First-principles data

Al2NP (No. 25); r2SCAN; average DOS within approximately ±0.4 eV of the Fermi level: 0.034 states/eV per atom
Cu10SnGe (No. 12), P = 1.5 GPa; HISS; average DOS within approximately ±0.4 eV of the Fermi level: 0.203 states/eV per atom
NbPt5 (P2/m); optPBE-vdW; average DOS within approximately ±0.4 eV of the Fermi level: 0.823 states/eV per atom
TiSi5Mo2Ru4 (No. 139); WC; average DOS within approximately ±0.4 eV of the Fermi level: 0.515 states/eV per atom
Lu2AlSn3O6 (No. 12); r2SCAN; average DOS within approximately ±0.4 eV of the Fermi level: 0.119 states/eV per atom; Hill-averaged shear modulus GH: 55.81 GPa; aggregate Young's modulus Y (VRH): 146.1 GPa; VRH Poisson's ratio: 0.309; longitudinal wave speed cL in a polycrystal: 5.138 km s⁻¹; polycrystalline shear wave velocity: 2.701 km s⁻¹
Lu2InSn3O6 (No. 12); PBEsol; average DOS within approximately ±0.4 eV of the Fermi level: 0.132 states/eV per atom; Hill-averaged shear modulus GH: 46.11 GPa; aggregate Young's modulus Y (VRH): 121.9 GPa; VRH Poisson's ratio: 0.322; longitudinal wave speed cL in a polycrystal: 4.737 km s⁻¹; polycrystalline shear wave velocity: 2.429 km s⁻¹
Mg2InBi (P4/mmm); r2SCAN; average DOS within approximately ±0.4 eV of the Fermi level: 0.335 states/eV per atom
La2Pt4Zn3Ag (No. 21); HSE06; average DOS within approximately ±0.4 eV of the Fermi level: 0.353 states/eV per atom; Γ-point frequency of the computational cell's topmost phonon branch: 189.1 cm^-1; ΔH_mix relative to LaPt2Zn2 (I4/mmm) and LaPt2Ag2 (I4/mmm): 2.565 meV/atom
Al5N2Sb3 (No. 44); LDA; average DOS within approximately ±0.4 eV of the Fermi level: 0.180 states/eV per atom
LaCo2PtAl2 (No. 66); PBEsol; average DOS within approximately ±0.4 eV of the Fermi level: 0.840 states/eV per atom; Hill-averaged shear modulus GH: 76.92 GPa; aggregate Young's modulus Y (VRH): 195.6 GPa; Γ-point frequency of the computational cell's topmost phonon branch: 408.6 cm^-1; VRH Poisson's ratio: 0.271; longitudinal wave speed cL in a polycrystal: 5.284 km s⁻¹
La3YLu2Sb3Bi3 (No. 8); HSE06; average DOS within approximately ±0.4 eV of the Fermi level: 0.105 states/eV per atom; ΔH_mix relative to LaYSbBi (R3m) and LaLuSbBi (R3m): 0.736 meV/atom
CdSe (No. 154), lattice fixed to that of HgSe; vdW-DF3-opt1; average DOS within approximately ±0.4 eV of the Fermi level: 0.082 states/eV per atom; Γ-point frequency of the computational cell's topmost phonon branch: 196.0 cm^-1
SrCu4Ag (No. 160); r²SCAN+SOC; average DOS within approximately ±0.4 eV of the Fermi level: 0.386 states/eV per atom
ZrTe2Se (P21/m); r²SCAN+D3(BJ)-ATM; average DOS within approximately ±0.4 eV of the Fermi level: 0.194 states/eV per atom
La2Sc4InGa5 (No. 139); LDA; average DOS within approximately ±0.4 eV of the Fermi level: 0.615 states/eV per atom
CrRu2Pb (No. 166); LDA; average DOS within approximately ±0.4 eV of the Fermi level: 0.689 states/eV per atom; largest local spin magnetic moment μ_spin: 2.250 μ_B